## La,Ce-codoped m-HfO<sub>2</sub> (P21/c), 6.25% La and 3.12% Ce per cation site, compensating V_O on 1.56% of O sites, unstressed, disorder represented by a single Hf<sub>29</sub>La<sub>2</sub>CeO<sub>63</sub> quasirandom cell
GGA-PBEsol results
remark: not checked against measurements
total energy relative to the ferroelectric orthorhombic phase (Pca21): -28.7 meV per formula unit

## α-cristobalite SiO2(101) with 4.9 single silanols per nm², reaction O-H* + HfBr4 → O-HfBr3* + HBr (first ligand exchange), 1.63 nm² cell
RPBE//r²SCAN+rVV10 results
remark: r2SCAN+rVV10 missed its lab check on barriers; a lower path may exist
activation energy from the adsorbed state: 0.50 eV
E<sub>TS</sub> relative to separated reactants: 0.87 eV
reverse barrier from an intermediate: 0.61 eV
max(E<sub>j</sub> − E<sub>i</sub>) over all states i and later states j of the reaction path, including the desorbed state: 0.87 eV

## adsorbed Co(CH<sub>2</sub>CHCH<sub>2</sub>)(CO)<sub>3</sub> on CoSi(100) (mixed Co/Si termination, 14.1 Si/nm² preadsorbed), 1.56 nm² surface supercell
optB88-vdW//rev-vdW-DF2 results
remark: the same calculation in rev-vdW-DF2 missed its lab check on clean surfaces
surface binding energy of the adsorbate, E<sub>b</sub> (negative if bound): -0.74 eV

## homogeneous gas reaction MoO<sub>2</sub>Cl<sub>2</sub> + NH<sub>3</sub> → Mo(NH<sub>2</sub>O)(OH)Cl<sub>2</sub> (addition route)
ωB97X-D3(BJ) results
change in entropy from reactants to products at 298 K and 1 bar: -127.4 J/(mol K)
ΔZPE of reaction: 11.4 kJ/mol

## splitting of adsorbed CH<sub>2</sub>NH<sub>2</sub> into adsorbed CH<sub>2</sub>NH and one hydrogen adatom on the silicon-terminated (10-11) plane of hexagonal MoSi<sub>2</sub>
harmonic transition-state theory on r²SCAN+rVV10//rev-vdW-DF2 results
remark: the same calculation in rev-vdW-DF2 missed its lab check on barriers
log10 of the reverse rate coefficient in s⁻¹ per surface site at 300 °C, for unit coverages of the reacting species: 0.9

## Pb-substituted SiGe (F-43m, Ge-site dopant fraction 6.25%, dopant concentration 1.5×10²¹ cm⁻³), long-range-ordered alloy, regularly spaced neutral dopants, constrained to the pristine r2SCAN cell, no SO coupling
TASK on r²SCAN geometries results
remark: not checked against measurements
root-mean-square matrix element for electron scattering by dopants, multiplied by the cell volume, at wavevector transfer 1.13 Å⁻¹ and 0.07 eV from the band edge: 63 eV Å³

## two-atom system of uncharged Ar and Cr in free space, interaction energy as a fraction of the bare internuclear repulsion, lowest state identified
scalar-relativistic r²SCAN results
remark: not checked against measurements
screening function φ(1.1 Å): 0.00913
screening function φ(1.2 Å): 0.00678
screening function φ(1.3 Å): 0.00504
screening function φ(1.4 Å): 0.00372
screening function φ(1.5 Å): 0.00274
screening function φ(1.6 Å): 0.00202

## splitting of the Si–Br bond in Si(SiH<sub>3</sub>)<sub>3</sub>–Br (a cluster mimicking Si after halogen-based etching) on reaction with HF under aqueous conditions, extra explicit waters: 2, etchant: 1 M, mechanism: associative
r²SCAN-D4/SMD//B3LYP-D4 results
remark: this method missed its lab check
ΔG<sub>RC</sub> relative to isolated reactants (T = 25 °C): 30.0 kJ/mol
relative Gibbs energy of TS1 (Si-F bond forming and H transfer, 25 °C, separated reactants taken as zero): 30.4 kJ/mol
free energy of the adduct intermediate relative to the isolated reactants at 25 °C: 15.4 kJ/mol
free-energy change from the separated reactants to the second transition state (Si–Br bond scission accompanied by hydrogen transfer) at 25 °C: 45.9 kJ/mol
relative free energy of the product complex (PC) at 25 °C, with the sum of the isolated reactants set to zero: 1.6 kJ/mol

## two-atom system of uncharged He and La in free space, lowest-energy electronic state found
scalar-relativistic r²SCAN results
energy of the highest occupied orbital at an internuclear distance of 0.35 Å: -3.22 eV
energy of the highest occupied orbital at an internuclear distance of 0.4 Å: -3.15 eV
energy of the highest occupied orbital at an internuclear distance of 0.45 Å: -3.04 eV
energy of the highest occupied orbital at an internuclear distance of 0.5 Å: -2.30 eV
energy of the highest occupied orbital at an internuclear distance of 0.6 Å: -2.90 eV
energy of the highest occupied orbital at an internuclear distance of 0.7 Å: -3.04 eV

## α-Ga<sub>2</sub>O<sub>3</sub>, Br atom occupying an O lattice site
r2SCAN meta-GGA results
minimum Br–Ga interatomic distance in charge state +1: 2.27 angstrom
distance of the Br atom from the lattice site, charge +1: 0.17 angstrom

## hydrogen-covered (000-1) face of 4H-SiC with bilayer-high surface steps, reaction AlCH3(g) + H* → AlH(CH3)* (insertion in a surface bond) at a surface Si atom at a step's edge, surface cell area 2.62 nm²
transition-state theory on ωB97M-V//r²SCAN+rVV10 results
remark: not checked against measurements
log10 r (r in s⁻¹ per free site), from the gas phase at 1 Torr and 1100 °C: -1.6
log10 r (r in s⁻¹ per free site), from the gas phase at 1 Torr and 1350 °C: -0.8
log10 r (r in s⁻¹ per free site), from the gas phase at 1 Torr and 1600 °C: -0.3
log10 of the rate coefficient in s⁻¹ for crossing the barrier out of the adsorbed state at 1100 °C: 6.6

## the reaction dmpd* + O* → CH3C(CH2)CC(CH2)CH3* + OH* on Ru(10-11), dmpd: 2,4-dimethylpentadienyl
optB88-vdW//rev-vdW-DF2 results
remark: the same calculation in rev-vdW-DF2 missed its lab check
ΔE‡ from the separately adsorbed reactants: 1.41 eV

## amorphous Si<sub>40</sub>O<sub>70</sub> (SiOₓ, x = 1.75), reaction Si-O + HF → Si-F + H-O of one molecule with one Si-O bond, at one typical 1.62 Å bond of the attacked SiO4 unit, leaving O shared by 2 Si with a bond angle of 135°, product-state values
r²SCAN+rVV10 results
remark: the glass is a bond-switching model; the attacked bond doesn't fully break
QTAIM charge of the attacked Si center: 3.28 e
Bader charge of the leaving oxygen: -1.50 e
Bader charge on the F atom of the molecule: -0.86 e
Bader charge on the transferred H atom: 0.67 e

## the gas-phase reaction GaH3 + H2S → GaH2(SH) + H2
ωB97M(2)//PBE0-D3(BJ) results
remark: not checked against measurements; the barrier from the reactants' complex may be much higher
one-step enthalpic barrier at 298 K, measured from the isolated reactants: 38.2 kJ/mol

## N_Se adjacent to V_Se in the same Se plane, free-standing 2H-WSe<sub>2</sub> single layer
dielectric-dependent range-separated hybrid r²SCAN results
thermodynamically stable charge state with the Fermi level at mid-gap: -1 e
highest accessible stable charge state q: 1 e
most negative thermodynamically stable charge: -1 e

## an extra Mo atom in amorphous SiO2, mean over cells' lowest sites
HSE06 on r²SCAN geometries results
remark: not checked against measurements; a learned potential made the glass
trap level E<sub>t</sub> − E<sub>v</sub> (3+/2+): 0.84 eV
trap level E<sub>t</sub> − E<sub>v</sub> (2+/+): 3.25 eV
trap level E<sub>t</sub> − E<sub>v</sub> (+/0): 4.43 eV

## gaseous Pb(OiPr)2
PBE0-D3(BJ) results
μ: 2.70 D
highest occupied molecular orbital eigenvalue, ε<sub>HOMO</sub>: -7.11 eV
calculated HOMO/LUMO gap, ΔE<sub>H</sub>-L: 5.07 eV
zero-point vibrational energy (ZPVE): 510.5 kJ/mol
standard molar entropy S°_m(298 K): 487 J/(mol K)
harmonic frequency of the mode with the highest IR intensity: 1153 cm-1

## monoclinic (P21/c) ZrO2 with Li on 6.25% of the cation sites and compensating vacancies on 4.69% of the O sites, stress-free, one quasi-random Zr30Li2O61 cell
GGA-PBEsol results
remark: not checked against measurements
mean electronic dielectric constant: 5.07

## W native oxide (a-WO<sub>3</sub> model, OH coverage 4.1 nm⁻²) versus a-SiO<sub>2</sub> (OH coverage 4.1 nm⁻²), initial uptake of Mo(C6H6)2 with no inhibitor, precursor gas at 10 Pa
transition-state theory on r²SCAN+rVV10 (no better than guessing on published processes) results
remark: this method missed its lab check on sticking probabilities; first steps on ideal surfaces, not a film's selectivity; one patch of a glass that a learned potential made; the limits are for a further step that takes 1 s or no time; the slab has a lower form; this approach missed its lab check on selectivity; uptake on SiO2 may be too low; uptake on oxidised W is rough
lower limit of log10 of the uptake rate on oxidised W over that on SiO<sub>2</sub> at 150 °C: 1.6
lower limit of log10 of the uptake rate on oxidised W over that on SiO<sub>2</sub> at 250 °C: 1.4
lower limit of log10 of the uptake rate on oxidised W over that on SiO<sub>2</sub> at 350 °C: 1.2
upper end of the estimated range of log10 of the oxidized W to SiO<sub>2</sub> uptake rate ratio at 150 °C: 7.3
upper end of the estimated range of log10 of the oxidized W to SiO<sub>2</sub> uptake rate ratio at 250 °C: 9.4
upper end of the estimated range of log10 of the oxidized W to SiO<sub>2</sub> uptake rate ratio at 350 °C: 7.6

## amorphous MgSiO<sub>3</sub> network, reaction Si-O + HF → Si-F + H-O of one molecule with one Si-O bond, one representative site: d(Si–O) = 1.61 Å, attacked Si neighbors 4 O, leaving O neighbors 2 Si + 1 Mg, ∠Si–O–X = 126°, 130° from this bond
r²SCAN on r²SCAN+rVV10 geometries results
remark: barely checked against measurements; a learned potential made the glass; other bonds change too; probably about 0.2 eV too low, to judge by coupled cluster on molecules; the search is unsure in glasses with a metal; includes the molecule's move from another atom, where it may react more easily; the attacked bond doesn't fully break; a higher saddle may lie on the way
E<sub>a</sub> (from the molecule's lowest state next to the bond): 1.48 eV

## WF<sub>6</sub> on p(2×2)-O/Ir(111), 0.25 ML O in fcc hollows, adsorbed without dissociation, 0.98/nm²
r²SCAN+rVV10 results
remark: partly dissociated, with a bond stretched by over 18%; a bond of the surface opens
min. d(F–Ir), adsorbate F to surface Ir: 2.04 angstrom
min. d(W–O), adsorbate W to surface O: 1.79 angstrom
largest change in tungsten-fluorine bond length on adsorption: 0.361 angstrom

## a-InZnO (In:Zn = 1:2), O atom (bonded to 3 In and 2 Zn; 2.98 Å from the defect) at interstitial H (charge -1; as a hydroxyl; nearest metals Zn at 2.4 Å, Zn at 2.5 Å, In at 2.6 Å, In at 2.6 Å and In at 2.8 Å)
LAK on r²SCAN geometries results
remark: such values missed their lab check; a learned potential made the glass; it may ionize in a larger cell; metals trap two of the electrons, and in HSE06 such forms are almost never as stable as charge +1; includes a lasting rearrangement of the glass
¹⁷O NMR quadrupolar coupling parameter C_Q: -1.90 MHz

## clean TiN (100) facet, reaction [C4H9S]* + Ru(dmbd)(CO)3 → [C4H9S]Ru(dmbd)(CO)2* + CO (Ru(dmbd)(CO)3 = tricarbonyl(2,3-dimethylbutadiene)ruthenium) at a full inhibitor layer of butanethiol (bound by BuSH → C4H9S* + ½ H2; 5.6 per nm²), 1.78 nm² surface unit cell
rev-vdW-DF2//r²SCAN+rVV10 results
remark: not checked against measurements; from a constrained structure, not a true saddle; the reference layer relaxed to a lower form
E<sub>TS</sub> relative to the separated reactants: 5.13 eV

## underdense amorphous InGaZnO<sub>4</sub> of density 4.75 g/cm³, Ga atom (bonded to 4 O; 3.95 Å from the defect) at an O vacancy holding two H (charge +2; as one H on metal and a hydroxyl; the missing O was bonded to 1 Ga and 2 Zn; nearest metals Ga at 1.8 Å, Zn at 2.5 Å, Zn at 2.8 Å, In at 3.1 Å and Ga at 3.7 Å)
HSE06 on r²SCAN geometries results
remark: such values missed their lab check; a learned potential made the glass
NQCC C_Q for Ga-71: -17.1 MHz